Formula  Space group  Theory  Result
SrBi2Se4  R-3m  HSE  calculated electronic band gap 1.10 eV
NaAlPH  P6_3mc  diffusion Monte Carlo on cohesion (with LDA's fixed nodes)  DMC atomization energy per atom 3.18 eV/atom
RbH3P2O6  P-1  r2SCAN+rVV10  magnetic moment 0.00 μB/atom
RbScHBP2O9  P-1  HSE  calculated direct gap Eg^dir 7.08 eV
B2 TiAl  Pm-3m  r²SCAN  magnetic moment 0.00 μB/atom
Ca3Mn3N5  P-1  r²SCAN  highest magnetic moment on any atom 3.27 μB; net magnetization 0.00 T
Sc6Te2Se  P-62m  r²SCAN  G-modulus 54 GPa; modulus of elasticity 133 GPa
Fe7Ir  Im-3m  r²SCAN  cell volume per atom 12.2 Å³ per atom
wurtzite MgTe  -  r²SCAN  magnetic moment 0.00 μB/atom
Hf6NiGa2  P-62m  r²SCAN  magnetic moment 0.00 μB/atom
CaFeO(AsO4)  P2_12_12_1  HSE  calculated direct gap Eg^dir 3.42 eV; density 4.09 g/cc; E_compound − E_competing phases 51 meV per atom
FeGaGe  Fddd  r²SCAN  bulk elastic modulus 84 GPa
Mg3NiO4  Pm-3m  HSE  calculated direct gap Eg^dir 5.49 eV; density 4.42 g/cc; E_compound − E_competing phases -5 meV per atom
ZnAlCrO4  Imma  HSE  ΔEf -2.48 eV/atom
Mn3AlC  Pm-3m  r²SCAN  ΔEf -0.18 eV/atom
Ti3NiO  Cmcm  r²SCAN  ΔEf -1.39 eV/atom